Calculations on a bilayer with MoSe₂ on top of Sb₂Te₃ with r²SCAN+rVV10 yield a binding energy of 15.8 meV/Å², a spacing of 3.60 Å and an interface dipole of 0.0152 eV.